{"compound": "cubic Cu", "space_group": "Fm-3m, #225", "system": "Rh_Cu + N_i defect complex, 108-site supercell", "method": "RPBE on rescaled r2SCAN geometries", "remark": "not checked against measurements; only an order of magnitude, with no vibrational entropy", "log10 of the equilibrium pairing constant (the pairs' concentration over the product of the lone atoms', all per host atom, in dilute solution at 100 °C)": 2.9, "log10 of the equilibrium pairing constant (the pairs' concentration over the product of the lone atoms', all per host atom, in dilute solution at 400 °C)": 2.1}
{"compound": "cubic Rh", "space_group": "Fm-3m, #225", "system": "Cu_Rh + C_i defect complex, 108-site supercell", "method": "PBEsol on rescaled r2SCAN geometries", "remark": "not checked against measurements; only an order of magnitude, with no vibrational entropy", "log10 of the equilibrium pairing constant (the pairs' concentration over the product of the lone atoms', all per host atom, in dilute solution at 100 °C)": 3.0, "log10 of the equilibrium pairing constant (the pairs' concentration over the product of the lone atoms', all per host atom, in dilute solution at 400 °C)": 2.2}